[r2SCAN] Y2CBr (P63/mmc): ρ_calc = 5.39 g/cm3, energy relative to competing phases = -19 meV atom⁻¹, crystal binding energy relative to isolated atoms = 5.46 eV atom⁻¹, density of states at the Fermi level = 0.47 per eV per atom
[r2SCAN] niobium mononitride (F-43m): ρ_calc = 7.61 g/cm3, crystal binding energy relative to isolated atoms = 6.76 eV atom⁻¹, density of states at the Fermi level = 0.416 per eV per atom; vs lab value: NbN (fcc, Fm-3m): density = 8.47 g/cm³; NbN (phase not stated): cohesive energy = 347 kcal/mol
[r²SCAN+rVV10] Au2NaAsP2 (C2/c): ρ_calc = 7.58 g/cm3, crystal binding energy relative to isolated atoms = 3.41 eV atom⁻¹
[r2SCAN] TaCo2Ir (I4/mmm): ρ_calc = 15.32 g/cm3, energy relative to competing phases = 91 meV atom⁻¹, crystal binding energy relative to isolated atoms = 6.37 eV atom⁻¹, density of states at the Fermi level = 0.34 per eV per atom
[r2SCAN] barium disulfide (C2/c): ρ_calc = 3.74 g/cm3, energy relative to competing phases = -8 meV atom⁻¹, crystal binding energy relative to isolated atoms = 4.32 eV atom⁻¹; vs lab value: density = 3.84 g/cm³ (YbS2 type, single crystal, X-ray density, X-ray diffraction)
[PBE] Au2RbCs (P-3m1): ρ_calc = 5.29 g/cm3, energy relative to competing phases = 34 meV atom⁻¹, crystal binding energy relative to isolated atoms = 2.16 eV atom⁻¹
[r2SCAN] Ti2TcSi (Fm-3m): ρ_calc = 6.36 g/cm3, energy relative to competing phases = 206 meV atom⁻¹, crystal binding energy relative to isolated atoms = 5.62 eV atom⁻¹, density of states at the Fermi level = 0.90 per eV per atom
[r²SCAN+rVV10] TcTaTe4 (Pc): ρ_calc = 8.33 g/cm3, crystal binding energy relative to isolated atoms = 4.55 eV atom⁻¹
[PBE] BaEr2O4 (Fd-3m): ρ_calc = 7.29 g/cm3, energy relative to competing phases = 8 meV atom⁻¹
[r²SCAN+rVV10] NaZnB2O4F (P21): ρ_calc = 3.21 g/cm3, energy relative to competing phases = 154 meV atom⁻¹, crystal binding energy relative to isolated atoms = 5.45 eV atom⁻¹
[r2SCAN] Fe2Mn3Se6 (C2): ρ_calc = 4.57 g/cm3, crystal binding energy relative to isolated atoms = 3.76 eV atom⁻¹
[PBE] indium monobromide (Cmcm): ρ_calc = 4.73 g/cm3, energy relative to competing phases = -43 meV atom⁻¹, crystal binding energy relative to isolated atoms = 2.53 eV atom⁻¹; vs lab value: density = 4.98 g/cm³